amorphous InGaZnO4 of low density (5.53 g/cm³), O atom (neighbours Ga at 1.83 Å (which has 4 O), Zn at 1.96 Å (4 O), In at 2.06 Å (5 O)), defect-free, quenched sample 4, 1 eV broadening, energy scale calibrated to ZnO's measured peak / r²SCAN with a full core hole (remark: such values missed their lab check; a learned potential made the glass) / X-ray absorption onset E_onset at the O K edge (0.25 Mb criterion): 531.41 eV / normalized first moment of the O K-edge XAS spectrum over 528–548 eV: 538.53 eV / position of the 1st of 2 absorption peaks at the O K edge: 534.5 eV / O K-edge absorption peak energy (2nd of 2 peaks): 540.6 eV
tetragonal CuAl₂ (I4/mcm, no. 140), O bound to the Cu vacancy / r2SCAN meta-GGA (remark: not checked against measurements) / common logarithm of the vacancy content per matrix atom that puts half of the O in O–vacancy complexes at 100 °C: -2.8 / common logarithm of the vacancy content per matrix atom that puts half of the O in O–vacancy complexes at 400 °C: -2.1 / common logarithm of the vacancy content per matrix atom that puts half of the O in O–vacancy complexes at 800 °C: -1.7
amorphous Si3N4 with 4.3 F and 4.3 NH per nm², reaction N-H* + SiMe3(NMe2) → N-SiMe3* + HNMe2 (SiMe3(NMe2) = (dimethylamino)trimethylsilane), 1.16 nm² cell / r²SCAN+rVV10 (remark: one patch of a glass that a learned potential made; the slab has a lower form) / Bader charge on the reacting H atom in the transition state: 0.48 e / Bader charge on the reacting Si atom in the transition state: 2.95 e
hexagonal RhPb (P6/mmm, no. 191) / r2SCAN meta-GGA (remark: not checked against measurements; the lattice has imaginary phonons at 295 K in one or more functionals) / SF, summed over both spins: 19.6 Å⁻² / mean Fermi velocity vF: 8.42 ×10⁵ m/s / g(EF), electronic density of states per atom at the Fermi level: 0.324 states/(eV atom)
Ru (0001), bare, reaction [C2F3O2]* + Hf(NMe2)4 → NMe2* + [C2F3O2]Hf(NMe2)3* (Hf(NMe2)4 = tetrakis(dimethylamido)hafnium) at a full inhibitor layer of CF3COOH (bound by CF3COOH → C2O2F3* + ½ H2; 6.3 per nm²), less one molecule per cell,, 1.57 nm² periodic slab, gas held at 10 Pa / transition-state theory on rev-vdW-DF2//r²SCAN+rVV10 (remark: not checked against measurements; from a constrained structure, not a true saddle; the adsorbed precursor is ionized, so this holds only at about one per cell; with estimated vibrations) / log10 of the surface reaction rate constant relative to the adsorbed state, k in s⁻¹, T = 250 °C: -9.2
hydroxylated monoclinic HfO2(-111), with 2.3 terminal OH and 2.3 bridging OH per nm², C atom (bonded to 3 H and In; one of 2 alike) of intact adsorbed InMe3, coverage 0.76 per nm² / r²SCAN ΔSCF on r²SCAN+rVV10 geometries (remark: not checked against measurements) / C 1s XPS chemical shift vs. gas-phase In(CH3)3 (C bonded to 3 H and In): -0.64 eV / initial-state part of the C 1s shift (relative to C bonded to 3 H and In in gaseous InMe3): 0.35 eV / final-state (screening) part of the C 1s shift (relative to C bonded to 3 H and In in gaseous InMe3): -0.99 eV
Si-terminated tetragonal MoSi₂(112) surface with one Si atom at 0.5 Å depth replaced by In / r²SCAN+rVV10 on rescaled rev-vdW-DF2 geometries (remark: the same calculation in rev-vdW-DF2 missed its lab check on pure metals) / In-on-Si defect formation energy E_f (chemical potentials: gas-phase InH₃ − 3/2 H₂ for In, elemental solid for Si): -1.82 eV / E_seg (vs. equivalent site 4.4 Å deep, negative when this site is preferred): -1.96 eV
Ti at the bcc Mo Σ3(110) twist grain boundary, solute concentration at the boundary of 1 atom/0.84 nm² / RPBE (remark: only its sign in r2SCAN was checked against measurements) / ΔW_sep per solute atom (Rice-Wang), solute at the most stable site of either fracture surface, negative for embrittlement: -0.19 eV
fourth transition state in the aqueous cleavage of the Si-Ge bond of Si(OSiH3)(GeH3)2-GeH3 (a cluster model of SiGe under its native oxide) by HF2⁻, 3 further explicit waters, etchant at 1 mol/L, associative path; at this point: 2 H transfers / ωB97M-V/SMD//B3LYP-D4 / charge of the central Si in Knizia's intrinsic atomic orbital scheme: 1.24 e / charge of the departing Ge atom in the intrinsic atomic orbital basis: -0.30 e
substitutional As impurity at a lattice site 1.5 Å beneath the (100) surface of W, structural relaxation displaces arsenic from the site / RPBE on rescaled rev-vdW-DF2 geometries (remark: the same calculation in rev-vdW-DF2 missed its lab check on pure metals; metastable, as the impurity lies over 1 eV lower away from the site) / As-on-W defect formation energy E_f (chemical potentials: gas-phase AsH₃ − 3/2 H₂ for As, elemental solid for W): 0.89 eV / E_seg (vs. equivalent site 4.6 Å deep, negative when this site is preferred): -0.93 eV
trimethyl(pyrrolidino)silane adsorbed on Co(0001), with a full layer of H in fcc hollows, adsorbed without dissociation, 1.19/nm² / vdW-DF2 (remark: not checked against measurements) / E_slab+ads − E_slab − E_ads,free: -0.65 eV
oxygen interstitial (O_i) in a-In-Ga-Zn-O with In:Ga:Zn = 2:1:1, peroxide configuration when the defect charge is 0, one O coordinated by Ga (2.05 Å) and two In (2.49, 2.60 Å), the other by two In (2.15, 2.21 Å), Fermi energy at the conduction band edge, relative to ½O₂ / DD-PBE0 (remark: a learned potential made the glass; not checked against measurements, and a related check on crystals missed; one site in one model; includes a lasting rearrangement of the glass) / charged-state formation energy (q = 0): 0.78 eV
free pair of neutral scandium and iodine atoms, lowest-lying state found, central collision (b = 0), energy in the centre-of-mass frame / scalar-relativistic ωB97M-V (remark: not checked against measurements) / turning-point distance for a collision energy of 1 eV: 1.999 Å / turning-point distance for a collision energy of 3 eV: 1.912 Å / turning-point distance for a collision energy of 10 eV: 1.729 Å / turning-point distance for a collision energy of 30 eV: 1.483 Å / turning-point distance for a collision energy of 100 eV: 1.160 Å / turning-point distance for a collision energy of 300 eV: 0.872 Å
silicon at a Σ3 (112)[1-10] symmetrical tilt grain boundary in face-centered cubic aluminum, substitutional (Al replaced), solute loading 2.56 atoms per nm² / r2SCAN meta-GGA (remark: the solute changed the boundary's structure) / minimum Si-Al distance: 2.64 Å / increase in normal expansion over the pure, solute-free grain boundary: -0.25 Å
gas-phase dissociative electron attachment e⁻ + GaMe2(tBu) → GaMe(tBu)⁻ + CH3 / r²SCAN-D4//ωB97X-D3(BJ) (remark: not checked against measurements) / thermodynamic energy threshold E_thr at 0 K: 1.89 eV
the gas-phase reaction BMe2(NSi2H6) → BMe2 + NSi2H6, NSi2H6: disilylamido / a collision-limit estimate on r²SCAN-D4//PBE0-D3(BJ) (remark: not checked against measurements) / upper bound on log10(k∞/s⁻¹) at 200 °C: -37.1 / upper bound on log10(k∞/s⁻¹) at 300 °C: -27.1 / upper bound on log10(k∞/s⁻¹) at 400 °C: -20.0
corundum (Al₂O₃), Oᵢ, charge +2, spin 1, about C1 symmetry, nucleus: O with 4 Al at 1.87 to 2.03 Å, 2.29 Å from the atom with the most spin / HSE06 hybrid DFT (remark: a lower, rearranged state exists; the ground state is unsure) / smallest-magnitude principal value of the ¹⁷O hyperfine tensor: 0.16 MHz / principal component of A(¹⁷O) with the second-largest magnitude: 0.53 MHz / largest-magnitude principal value of the ¹⁷O hyperfine tensor: -20.2 MHz / core-polarization contribution to the ¹⁷O isotropic hyperfine coupling constant: 5.55 MHz
attack of HF₂⁻ on Si(CH₂SiH₃)₂(OH)-CH₂SiH₃ (a cluster representing SiC or SiCO) with Si–C cleavage in water, 1 M etchant, 3 more waters treated explicitly, associative channel / PBE0-D3(BJ)/SMD//B3LYP-D4 (remark: this method missed its lab check) / overall free-energy barrier ΔG‡ (25 °C, largest climb from the reactants or any earlier minimum): 156.8 kJ/mol / log₁₀(k_TST/s⁻¹) per bond (25 °C, [etchant] = 1 M): -14.7
the gas-phase ion-pair formation e⁻ + IrFCl2 → IrFCl⁺ + Cl⁻ + e⁻ / B2GP-PLYP-D3(BJ)//ωB97X-D3(BJ) (remark: not checked against measurements) / thermodynamic energy threshold E_thr at 0 K: 9.15 eV
missing oxygen atom in amorphous In-Zn oxide with an In-to-Zn atomic ratio of 1:1, 162-atom model no. 5 / r²SCAN + transition-state theory (remark: a learned potential made the glass; not checked against measurements; corrected for the glass's own relaxation) / log10 of the defect diffusion coefficient in cm²/s for charge state +2 at 100 °C: -17.7 / log10 of the defect diffusion coefficient in cm²/s for charge state +2 at 200 °C: -14.6 / log10 of the defect diffusion coefficient in cm²/s for charge state +2 at 300 °C: -12.5 / log10 of the defect diffusion coefficient in cm²/s for charge state +2 at 400 °C: -11.1
Tl at an Pd site in a-Pd₇₈Cu₆Si₁₆, mean across local environments, one per site / PBEsol on r²SCAN geometries (remark: not checked against measurements; a learned potential made the glass; sites were chosen for an easy hop of the host's atom) / binding energy of the solute–V_Pd pair at neighbouring sites (positive = bound): 0.27 eV
non-crystalline In–Ga–Zn oxide with [In]:[Ga]:[Zn] = 1:2:1, Ga atom (bonded to 5 O; 2.49 Å from the defect) at interstitial H (charge -1; as H on metal; nearest metals Ga at 1.7 Å, Zn at 1.7 Å, Ga at 2.5 Å, Zn at 2.7 Å and Ga at 3.0 Å) / LAK on r²SCAN geometries (remark: such values missed their lab check; a learned potential made the glass; usually not the lowest form at this charge; includes a lasting rearrangement of the glass) / ⁷¹Ga QCC (C_Q): -15.2 MHz
amorphous-phase Ga₂O₃, one H2 molecule / r²SCAN on r²SCAN+rVV10 geometries (remark: not checked against measurements; a learned potential made the glass; for the intact gas, which may also react with the glass) / energy barrier for permeation from the gas phase to the highest saddle point on the most favourable path through the glass, median across 5 simulation cells: 1.90 eV
5-layer stack of WSe2 in AbA BcB CaC AcA CaC stacking, registry given bottom first, anions in caps / rev-vdW-DF2 (remark: not checked against measurements) / average electrostatic potential at the atoms of layer 2 relative to those of layer 1 (layers numbered from the bottom): -42.6 mV / average electrostatic potential at the atoms of layer 3 relative to those of layer 2 (layers numbered from the bottom): -52.5 mV / average electrostatic potential at the atoms of layer 4 relative to those of layer 3 (layers numbered from the bottom): -1.2 mV / average electrostatic potential at the atoms of layer 5 relative to those of layer 4 (layers numbered from the bottom): -9.7 mV
free-standing monolayer WS2 (2H) under 4% biaxial tension / r²SCAN+rVV10 + spin-orbit coupling (remark: such values missed their lab check) / VBM relative to the vacuum level: -5.67 eV
α-quartz SiO₂ (P3₂21, no. 154), B_Si-Va_O pair, lowest-energy configuration for each charge state / DD-r²SCAN (remark: the supercell may bias an open shell's anisotropy; not checked against measurements) / rate of change of formation energy with (001) in-plane biaxial tensile strain at charge 0: 41 meV/% / strain derivative of the defect formation energy for uniaxial stress along [100] (tensile strain positive), charge state 0, minimum over defect orientations: 8 meV/% / dE_f/dε for uniaxial stress ∥ [100] (ε > 0 in tension, q = 0, max. over orientations): 35 meV/%
gas-phase dissociative ionization e⁻ + SnCl4(NMe3) → SnCl4 + NMe3⁺ + 2 e⁻ / r²SCAN-D4//ωB97X-D3(BJ) (remark: not checked against measurements) / thermodynamic energy threshold E_thr at 0 K: 8.26 eV
H-covered Si(110) with one adatom bound to each topmost Si, etch step (*Si)(*SiH)2SiH + F2(g) → (*SiH)2SiHF + *SiF (F2 breaking the Si-Si back bond), supercell cross-section 1.25 nm² / rev-vdW-DF2//r²SCAN+rVV10 (remark: not checked against measurements) / energy of reaction (infinitely separated reactants to product): -6.85 eV
polar o-Hf₀.₅Zr₀.₅O₂ co-doped on the cation sublattice with Y (6.25%) and Ta (6.25%), Hf₁₄Zr₁₄Y₂Ta₂O₆₄ SQS (one configuration), (001) film, in-plane strain 0% biaxial, single domain, long axis labelled 1, polarization axis labelled 3 with its sense taken from the fluorite parent / r2SCAN meta-GGA (remark: not checked against measurements) / C11: 354 GPa / C22: 394 GPa / C33: 386 GPa / C23: 128 GPa / C13: 104 GPa / C12: 136 GPa
non-crystalline In–Ga–Zn oxide with [In]:[Ga]:[Zn] = 5:1:3, O atom (bonded to 1 In, 1 Ga and 1 Zn; 1.89 Å from the defect) at an O vacancy holding two H (charge +2; as one H on metal and a hydroxyl; the missing O was bonded to 3 In and 1 Ga; nearest metals Ga at 1.8 Å, In at 2.3 Å, In at 2.3 Å, In at 2.3 Å and In at 3.5 Å) / HSE06 on r²SCAN geometries (remark: such values missed their lab check; a learned potential made the glass) / ¹⁷O quadrupolar coupling constant C_Q: 4.95 MHz
gas-phase reaction Si(CH2SiMe3)Cl3 → SiCl3 + CH2SiMe3 / a collision-limit estimate on CCSD(T)//PBE0-D3(BJ) (remark: not checked against measurements) / upper bound on log10(k∞/s⁻¹) at 200 °C: -23.3 / upper bound on log10(k∞/s⁻¹) at 300 °C: -15.7 / upper bound on log10(k∞/s⁻¹) at 400 °C: -10.3
hexagonal Pd₂Si (P-62m, no. 189) / r²SCAN + Boltzmann transport (remark: this method missed its lab check; the phonons aren't converged) / a-axis phonon-limited resistivity at 373 K: 31.4 μΩ·cm / electrical resistivity due to phonon scattering at 373 K, current along c: 23.3 μΩ·cm / direction-averaged phonon-limited resistivity at 373 K: 28.2 μΩ·cm